Simulation summary

Task: estimate the DFT (PBEsol) result for TiZrO<sub>4</sub> (I4<sub>1</sub>/a, tetragonal) (remark: doubtful: the cell and its end members may not have kept one structure).
Answer: alloy formation enthalpy from the P42/nmc parent compounds ZrO<sub>2</sub> and TiO<sub>2</sub> -54.20 meV per atom